[r2SCAN+D3(BJ)] Cu₄Sb₄Se₃STe₄ (space group Pm), (001) in-plane biaxial strain of -1% (remark: doubtful): hole effective mass m_h* harmonically averaged over directions = 0.394 m_e
[PBEsol] Sr₂PbB₃P₃O₁₅ (space group C2), under uniaxial strain of +1% in the [100] direction (remark: doubtful): hole effective mass m_h* harmonically averaged over directions = 1.621 m_e
[PBEsol] CuAl₂S₃I (space group Cm): hole effective mass m_h* harmonically averaged over directions = 1.153 m_e
[PBEsol] inverse spinel magnesium orthotitanate (space group Imma) (remark: doubtful): hole effective mass m_h* harmonically averaged over directions = 1.787 m_e
[HSE06] Pb₃STeSe (space group C2/m), (100) in-plane biaxial strain of +2.4% (remark: doubtful): hole effective mass m_h* harmonically averaged over directions = 0.154 m_e
[r2SCAN] lead hafnium titanium oxide (Pb₂HfTiO₆) (space group Fm3̄m): hole effective mass m_h* harmonically averaged over directions = 0.477 m_e
[rVV10] C₃₄H₂₂S₄ (space group C2/m), at p = 0.5 GPa: hole effective mass m_h* harmonically averaged over directions = 1.145 m_e
[r2SCAN] Ga₃AlAs₃Sb (space group R3m) (remark: doubtful: the gap is so narrow that the bands may be inverted): hole effective mass m_h* harmonically averaged over directions = 0.124 m_e
[r2SCAN] ordered PbSe₀.₈Te₀.₂ (space group I4/mmm): hole effective mass m_h* harmonically averaged over directions = 0.163 m_e
[PBEsol+SOC] MgSe2 (space group Pa-3), on the lattice of MgTe2: hole effective mass m_h* harmonically averaged over directions = 0.950 m_e
[r2SCAN] BaPdO3 (space group P63/mmc): hole effective mass m_h* harmonically averaged over directions = 2.927 m_e
[PBEsol] yttrium hafnium zirconium oxide (Y₄Hf₃Zr₃O₁₈) (space group Cm), at p = 5 GPa: hole effective mass m_h* harmonically averaged over directions = 1.236 m_e
[r2SCAN] rock-salt CaO (space group Fm-3m): hole effective mass m_h* harmonically averaged over directions = 0.881 m_e
[optB88-vdW] cesium gold hydride (Cs₂AuH₅) (space group I4mm), (001) in-plane biaxial strain of -2%: hole effective mass m_h* harmonically averaged over directions = 1.077 m_e, strain-induced change in total energy = 1.134 meV/atom, average in-plane stress (tensile positive) = -0.420 GPa
[PBEsol] strontium lead titanium oxide (Sr₂PbTiO₆) (space group P4mm): hole effective mass m_h* harmonically averaged over directions = 1.440 m_e
[PBEsol] zinc selenide (ZnSe) (space group R3m), (0001)-plane biaxial strain: +1.5%, cell clamped out of plane: hole effective mass m_h* harmonically averaged over directions = 0.236 m_e, strain-induced change in total energy = 4.348 meV/atom, average in-plane stress (tensile positive) = 2.193 GPa [expt.: unstrained ZnSe (F-43m): hole mass = 0.6 m_e (density-of-states)]
[SCAN] CsPCl₆ (space group F4̄3m) (remark: doubtful): hole effective mass m_h* harmonically averaged over directions = 2.717 m_e
[LAK] indium gallium aluminum phosphide (In₂GaAlP₄) (space group R3m), (0001) in-plane biaxial strain of +1.6%: hole effective mass m_h* harmonically averaged over directions = 0.291 m_e
[PBEsol] MgBe₄SSe₄ (space group R3m): hole effective mass m_h* harmonically averaged over directions = 0.580 m_e
[r2SCAN] lead tin magnesium telluride (PbSn₂Mg₂Te₅) (space group I4mm): hole effective mass m_h* harmonically averaged over directions = 0.127 m_e
[PBEsol] wurtzite gallium arsenide (space group P6₃mc), (112̄0) in-plane biaxial strain of -3%: hole effective mass m_h* harmonically averaged over directions = 0.128 m_e, strain-induced change in total energy = 20.14 meV/atom, average in-plane stress (tensile positive) = -4.671 GPa [expt.: unstrained GaAs (F-43m): hole mass = 0.51 m_e (density-of-states)]
[SCAN] magnesium hexafluorogermanate (MgGeF₆) (space group P3̄1c) (remark: doubtful): hole effective mass m_h* harmonically averaged over directions = 7.336 m_e
[BEEF-vdW] Mg₂Zn₂Se₃Te (space group P3m1): hole effective mass m_h* harmonically averaged over directions = 0.465 m_e
[LDA] Cs2LiRhF6 (space group Fm-3m) (remark: doubtful): hole effective mass m_h* harmonically averaged over directions = 7.224 m_e